Simulation summary

[PBEsol] PtZr in Cmcm, (001)-oriented surface, slab thickness = 6.4 Å: work function = 4.07 eV